- fcc Ni, migration of the W$_{Ni}$–V$_{Ni}$ pair, path: the lowest for long-range travel: RPBE (remark: this method missed its lab check) pressure derivative of the migration barrier, dE_m/dP -0.6 Å^3, biaxial strain sensitivity of the activation energy for migration, (111) plane, tension positive, signed minimum over orientations -6 meV/%, biaxial strain sensitivity of the activation energy for migration, (111) plane, tension positive, signed maximum over orientations 24 meV/%, lower limit over orientations of the slope of hopping barrier versus tensile strain, uniaxial loading along [100] -77 meV/%, max. dE_m/dε over orientations (uniaxial stress ∥ [100], tensile ε > 0) 42 meV/%
- bixbyite Sc$_{2}$O$_{3}$, migration of the Sn$_{Sc}$–V$_{Sc}$ pair, path: the lowest for long-range travel, charge -2: hybrid DFT (HSE06) (remark: a rival form or path lies close; not checked against measurements) pressure derivative of the migration barrier, dE_m/dP 2.7 Å^3, biaxial strain sensitivity of the activation energy for migration, (001) plane, tension positive, signed minimum over orientations -226 meV/%, biaxial strain sensitivity of the activation energy for migration, (001) plane, tension positive, signed maximum over orientations 93 meV/%, lower limit over orientations of the slope of hopping barrier versus tensile strain, uniaxial loading along [110] -166 meV/%, max. dE_m/dε over orientations (uniaxial stress ∥ [110], tensile ε > 0) 65 meV/%
- zircon (ZrSiO$_{4}$), gold diffusing interstitially, path: the lowest for long-range travel along one line, charge -1: DFT (r2SCAN) (remark: a rival form or path lies close; not checked against measurements) pressure derivative of the migration barrier, dE_m/dP 1.8 Å^3, strain derivative of the migration barrier for biaxial strain in the (001) plane (tensile positive) -88 meV/%, lower limit over orientations of the slope of hopping barrier versus tensile strain, uniaxial loading along [100] -95 meV/%, max. dE_m/dε over orientations (uniaxial stress ∥ [100], tensile ε > 0) 10 meV/%
- cubic Cu$_{2}$O (No. 224), calcium diffusing interstitially, path: the lowest for long-range travel, charge +2: DFT (PBEsol) (remark: a rival form or path lies close; not checked against measurements) pressure derivative of the migration barrier, dE_m/dP -10.2 Å^3, biaxial strain sensitivity of the activation energy for migration, (001) plane, tension positive, signed minimum over orientations -16 meV/%, biaxial strain sensitivity of the activation energy for migration, (001) plane, tension positive, signed maximum over orientations 89 meV/%, lower limit over orientations of the slope of hopping barrier versus tensile strain, uniaxial loading along [110] -43 meV/%, max. dE_m/dε over orientations (uniaxial stress ∥ [110], tensile ε > 0) 40 meV/%
- rhombohedral LaAlO$_{3}$, migration of the F$_{O}$–V$_{O}$ pair, path: the lowest for long-range travel, charge +3: DFT (PBEsol) (remark: rough, as the host's stress is far from linear; the pair may not be bound; a rival form or path lies close; an unconfirmed saddle; not checked against measurements) pressure derivative of the migration barrier, dE_m/dP 4.6 Å^3, strain derivative of the migration barrier for biaxial strain in the (001) plane (tensile positive) -70 meV/%, lower limit over orientations of the slope of hopping barrier versus tensile strain, uniaxial loading along [100] -45 meV/%, max. dE_m/dε over orientations (uniaxial stress ∥ [100], tensile ε > 0) 13 meV/%
- body-centered cubic W, migration of the Ni$_{W}$–V$_{W}$ pair, path: the lowest for long-range travel: DFT (r2SCAN) (remark: the same calculation in PBEsol missed its lab check) pressure derivative of the migration barrier, dE_m/dP 0.1 Å^3, biaxial strain sensitivity of the activation energy for migration, (110) plane, tension positive, signed minimum over orientations -59 meV/%, biaxial strain sensitivity of the activation energy for migration, (110) plane, tension positive, signed maximum over orientations 42 meV/%, lower limit over orientations of the slope of hopping barrier versus tensile strain, uniaxial loading along [100] -12 meV/%, max. dE_m/dε over orientations (uniaxial stress ∥ [100], tensile ε > 0) 5 meV/%
- theta-Al2O3 (C2/m), Pt migration by the interstitial mechanism, path: the lowest for long-range travel along one line, charge +2: DFT (r2SCAN) (remark: a rival form or path lies close; not checked against measurements) pressure derivative of the migration barrier, dE_m/dP -2.3 Å^3, strain derivative of the migration barrier for biaxial strain in the (001) plane (tensile positive) 115 meV/%, change in migration barrier per unit tensile strain, uniaxial stress along [100] -125 meV/%
- CaF2 (Fm-3m), Si migration by the interstitial mechanism, path: the lowest for long-range travel, charge 0: hybrid DFT (HSE06) (remark: a rival form or path lies close; not checked against measurements) pressure derivative of the migration barrier, dE_m/dP 1.7 Å^3, biaxial strain sensitivity of the activation energy for migration, (001) plane, tension positive, signed minimum over orientations -87 meV/%, biaxial strain sensitivity of the activation energy for migration, (001) plane, tension positive, signed maximum over orientations 48 meV/%, lower limit over orientations of the slope of hopping barrier versus tensile strain, uniaxial loading along [110] -97 meV/%, max. dE_m/dε over orientations (uniaxial stress ∥ [110], tensile ε > 0) 52 meV/%
- rock-salt ZrN (Fm-3m), In migration by the vacancy mechanism, path: the lowest for long-range travel, on Zr's site, paired with a vacancy of Zr: RPBE (remark: a rival form or path lies close; not checked against measurements) pressure derivative of the migration barrier, dE_m/dP 8.9 Å^3, biaxial strain sensitivity of the activation energy for migration, (001) plane, tension positive, signed minimum over orientations -255 meV/%, biaxial strain sensitivity of the activation energy for migration, (001) plane, tension positive, signed maximum over orientations -182 meV/%, lower limit over orientations of the slope of hopping barrier versus tensile strain, uniaxial loading along [100] -105 meV/%, max. dE_m/dε over orientations (uniaxial stress ∥ [100], tensile ε > 0) -45 meV/%
- hexagonal La2O3 (P-3m1), S migration by the interstitial mechanism, path: the lowest for long-range travel within one plane, charge +2: DFT (r2SCAN) (remark: a rival form or path lies close; not checked against measurements) pressure derivative of the migration barrier, dE_m/dP 9.6 Å^3, strain derivative of the migration barrier for biaxial strain in the (001) plane (tensile positive) 8 meV/%, lower limit over orientations of the slope of hopping barrier versus tensile strain, uniaxial loading along [100] -105 meV/%, max. dE_m/dε over orientations (uniaxial stress ∥ [100], tensile ε > 0) 55 meV/%
- cubic Y$_{2}$O$_{3}$, platinum diffusing interstitially, path: the lowest for long-range travel, charge +2: hybrid DFT (HSE06) (remark: a rival form or path lies close; not checked against measurements) pressure derivative of the migration barrier, dE_m/dP -3.8 Å^3, biaxial strain sensitivity of the activation energy for migration, (001) plane, tension positive, signed minimum over orientations -126 meV/%, biaxial strain sensitivity of the activation energy for migration, (001) plane, tension positive, signed maximum over orientations 171 meV/%, lower limit over orientations of the slope of hopping barrier versus tensile strain, uniaxial loading along [110] -132 meV/%, max. dE_m/dε over orientations (uniaxial stress ∥ [110], tensile ε > 0) 136 meV/%
- Si2N2O (Cmc21), V migration by the interstitial mechanism, path: the lowest for long-range travel along one line, charge +2: DFT (PBEsol) (remark: a rival form or path lies close; not checked against measurements) pressure derivative of the migration barrier, dE_m/dP 8.1 Å^3